Computed values

We ran DD-PBE0 on HSE06 geometries on substitutional Au next to substitutional Te in Si (charge 0, spin 1/2, about Cs symmetry, nucleus: Si with 4 Si at 2.36 to 2.37 Å, 3.81 Å from the atom with the most spin, mean of 2 alike) (remark: the isotropic part lacks core polarization) and found that its ²⁹Si isotropic hyperfine coupling constant is -20.1 MHz and its axial component b of the ²⁹Si hyperfine tensor (A∥ = a + 2b) is -3.79 MHz.
We ran hybrid DFT (HSE06) on interstitial O near the a-Al2O3/a-InGa3Zn2O8 interface (depth 0.2 Å in a-Al2O3 from interface 1, q = +1: 1 Ga and 1 O neighbours, q = -2: 2 Ga and 1 Zn neighbours) (remark: one site in one model) and found that its net magnetic moment (spin only) in charge state +1 is 1 μ_B, its shortest bond length of the O atom, to O, charge state +1 is 1.299 Å, its q_IAO(O), charge state +1 is -0.18 e and its Hirshfeld spin moment of the O atom carrying the most spin, charge state +1 is 0.54 μ_B.
When gaseous InCl(NMe3) (name: chloro(trimethylamine)indium) is calculated with binary-encounter-Bethe (BEB) theory on Hartree-Fock orbitals with an ωB97M-V threshold (remark: this method missed its lab check), the peak value of the total electron ionisation cross-section Q_ion is 17.7 Å².
When La substituting for Zr next to an O vacancy in baddeleyite (ZrO2) (charge -2, spin 1/2, on the O site with 3 Zr at a mean 2.09 Å, about C1 symmetry, nucleus: Zr with 6 O at 2.05 to 2.35 Å, 3.31 Å from the atom with the most spin) is calculated with hybrid DFT (HSE06) (remark: hardly checked against measurements for such a metal; much of the isotropic part may be the PAW potential's error; the isotropic part is numerically unsure by about 3 MHz; the orbital term is left out, and may be large; the isotropic part lacks core polarization), the isotropic component of the ⁹¹Zr hyperfine tensor is 10.4 MHz.